r²SCAN+U gives CrCsF3 in P4/mmm a volume of 16 Å³/atom.

DFT (r2SCAN) predicts that Ir6WTm in P4/mmm (remark: 4f moments left out) has a magnetic moment of 0.0 μB/atom.

DFT (r2SCAN) gives YMn2B2 in I4/mmm a formation energy of -0.4 eV/atom.

r²SCAN+rVV10 predicts that Mn4RbAs3 in P4/mmm has a theoretical least direct gap of 0.62 eV.